Simulation summary

ωB97M-V//PBE0-D3(BJ) run on gas-phase reaction Y(OMe)3 + H2O → Y(OH)(OMe)2 + MeOH (remark: not checked against measurements; the saddle lies below the separated products; the reactants first form a complex; the barrier from the reactants' complex may be much higher) finished: Gibbs energy of activation at 298 K and 1 bar (one step, from separated reactants) = -34 kJ/mol, Gibbs energy of activation at 500 K and 1 bar (one step, from separated reactants) = -4 kJ/mol, Gibbs energy of activation at 700 K and 1 bar (one step, from separated reactants) = 25 kJ/mol